Computed values

[Al(C2H3O2)3(H2O)3](aq), octahedral, singlet, ligand bound by 3 carboxyl O; ligand, in any protonation state: acetate | ωB97M-V/SMD//B3LYP-D4 with no outer waters | lowest Al–O(carboxyl) Wiberg bond index 0.42 | Al–O(ligand carboxyl) Wiberg bond order (max.) 0.43 | Al–O(water) Wiberg bond order 0.35